Calculated properties

Task: estimate the PBEsol (partly with r2SCAN force constants) + T-matrix and Boltzmann transport result for interstitial Zn in 4H-SiC (P63mc) (4H polytype, charge +2, no free-carrier scattering, 1e20 defects/cm³, 300 K, relaxation-time approximation) (remark: the same calculation in r2SCAN missed its lab check on dopants that give free carriers; the defect's scattering is probably a little low).
Answer: frequency below which phonons carry 50% of the heat 2.5 THz and Λ_ph at 50% cumulative κ_ph 1600 nm